When MoBr on Mo(111) is calculated with rev-vdW-DF2, the Bader net charge Q_ads is -0.43 e, the ΔΦ (after minus before adsorption) at one adsorbate per 1.2 nm² is 0.20 eV and the highest harmonic wavenumber of the adsorbate is 230 1/cm.

When Ir(CH2CHCH)(ads) on IrSi(011) (b < a < c setting) with outermost Si layer is calculated with rev-vdW-DF2, the Bader net charge Q_ads is -1.28 e, the ΔΦ (after minus before adsorption) at one adsorbate per 1.57 nm² is -0.26 eV and the highest harmonic wavenumber of the adsorbate is 3076 1/cm.